First-principles data

Calculations on LuRh3B2 in P6/mmm with r2SCAN yield a small-sphere absorption in water over the 400–700 nm range of 18 μm²/μm³ and a small-sphere absorption in water over the 700–1350 nm range of 4.0 μm²/μm³.